* Zn4Si3GeO12 (P-1), at 2.5 GPa: PET-OMAD-S (machine-learned potential) volume per atom 8.5 Å³/atom
* magnesium lanthanum tantalum oxide (Mg2LaTaO6) (R-3, No. 148): PBEsol single-crystal elastic constant C33 267.1 GPa, single-crystal elastic constant C44 73.72 GPa, Poisson's ratio (Voigt–Reuss–Hill average) 0.285, polycrystalline P-wave velocity 6.599 km/s, polycrystalline transverse sound velocity 3.620 km/s, elastic-constant Debye temperature T_D 514.0 K
* Ti-Ga compound Ti2Ga3 (Cmcm, No. 63): PBEsol density of electronic states g(E) within roughly 0.2 eV on either side of the Fermi level 0.554 states/eV per atom
* ordered In0.5Al0.5Te (I4/mcm, No. 140): LDA volume per atom 28.5 Å³/atom
* IrPdNi4Ge4Si2 (I4mm, No. 107), +1.6% equibiaxial strain in (100): PBEsol volume per atom 13.9 Å³/atom
* Sc4CSeS2 (Cmme, No. 67): r2SCAN+D3(BJ)-ATM formation energy per atom -1.78 eV atom⁻¹
* ordered Cd0.2Zn0.8O (Immm, No. 71), uniaxial [010] strain of +3%: PBEsol computed band-gap energy 0.18 eV
* barium lanthanum lutetium oxide (Ba3La3LuO9) (R3, No. 146): HSE12 computed smallest valence-to-conduction band gap at the same k-point 4.923 eV
* yttrium copper lead sulfide (YCuPbS3) (P21/m, No. 11): HSE06 density 5.808 g cm⁻³, average nearest-neighbor distance ⟨d_NN⟩ 2.521 Å, lattice constant a 3.923 Å, b 10.23 Å, cell length c 6.787 Å, β angle of the conventional unit cell 106.8 °; vs observed: YCuPbS3 (orthorhombic): density 5.818 g/cm³ (calculated from X-ray cell)
* Cr-Au compound CrAu2 (I4/mmm, No. 139), uniaxial [001] strain of +1.2%: r2SCAN+rVV10 net magnetic moment μ 0.00 μB/atom
* uranium copper phosphide (U2Cu4P5) (I4/mmm, No. 139): PET-OMat-S (machine-learned potential) (remark: without LO-TO splitting) maximum zone-center phonon frequency (no LO-TO splitting) 350 cm⁻¹
* PbMgS2 (P3m1), at 2 GPa: LDA directionally averaged hole effective mass (harmonic mean) 0.598 m₀
* magnesium hafnium nitride (MgHf3N) (Pm-3m, No. 221): HSE06 density of electronic states g(E) within roughly 0.2 eV on either side of the Fermi level 0.429 states/eV per atom
* Mg-Zr-Cu compound MgZrCu4 (F-43m, No. 216): PBEsol formation energy per atom -0.16 eV atom⁻¹
* Be2Cd3Se3Te2 (R3m, No. 160): PBEsol effective mass of electrons 0.09 m₀
* Ag3AsSe4 (P-43m, No. 215): LDA (remark: doubtful) density of electronic states g(E) within roughly 0.2 eV on either side of the Fermi level 0.476 states/eV per atom
* magnesium scandium tin oxide (MgSc2SnO6) (R3, No. 146): MS-B86bl effective mass of electrons 0.56 m₀
* Pb3RuFe2O9 (P4/mmm): PBEsol+SOC density of electronic states g(E) within roughly 0.4 eV on either side of the Fermi level 0.446 states/eV per atom, maximum atom-resolved spin moment 2.808 μB, largest single-atom μ_orb (magnitude) 0.033 μB
* B5AlN4P2 (R3, No. 146), +0.5% equibiaxial strain in (0001): PBEsol effective mass of electrons 0.82 m₀
* manganese tin nitride (Mn3SnN) (Cmcm, No. 63): r²SCAN (remark: doubtful: it relaxed to a cell whose proportions differ from the given one's by over 8%) lowest zone-center optical phonon frequency (negative if imaginary) 80.75 cm⁻¹
* CaTiGe2O7 (C2), +0.5% biaxial strain in the (001) plane: rigid-ion Morse (force field) volume per atom 12.7 Å³/atom
* hafnium zirconium niobium nitride (HfZr3NbN5) (Imm2, No. 44), +2.25% shear, axes [001] and [010]: r²SCAN average nearest-neighbor distance ⟨d_NN⟩ 2.250 Å, shortest bond length from Zr to its first coordination sphere 2.267 Å, distance from Zr to its farthest first-shell neighbor 2.316 Å
* Nb-Co-Ni-Cu compound Nb4Co3Ni3Cu2 (Pm, No. 6), -1.6% equibiaxial strain in (001): HSE06 computed band-gap energy 0.00 eV
* Y3MnAl3SiGe (P-6), spins ferromagnetic: HSE06 density of electronic states g(E) within roughly 0.4 eV on either side of the Fermi level 0.336 states/eV per atom, spin polarization near the Fermi level 5.57 %, maximum atom-resolved spin moment 3.608 μB
* vanadium tin sulfide (VSn2S6) (C2/m, No. 12): r2SCAN+D3(BJ) volume per atom 21.5 Å³/atom
* Y-Fe-Ga compound Y3FeGa5 (P-62m, No. 189): r²SCAN (remark: doubtful; without LO-TO splitting) maximum zone-center phonon frequency (no LO-TO splitting) 217 cm⁻¹
* Cu-Al compound Cu3Al5 (C2/m, No. 12): r2SCAN+D3(BJ) density of electronic states g(E) within roughly 0.2 eV on either side of the Fermi level 0.310 states/eV per atom
* Ti2V2SSe7 (P3m1, No. 156): r2SCAN+D3(BJ) density 5.175 g cm⁻³, average nearest-neighbor distance ⟨d_NN⟩ 2.507 Å, lattice constant a 3.388 Å, cell length c 25.25 Å, average V-site bond length (6 nearest neighbors) 2.484 Å
* MnNF (Pmn21, No. 31), 8 GPa: PBEsol+U net magnetic moment μ 0.00 μB/atom
* Cu2In (I4/mmm): PBEsol volume per atom 14.5 Å³/atom
* SrHg5Bi4 (P-3m1): mTASK density of electronic states g(E) within roughly 0.2 eV on either side of the Fermi level 0.334 states/eV per atom
* C9Fe3O9Te2 (P-1, No. 2), 0.5 GPa: HSE06 effective mass of electrons 4.59 m₀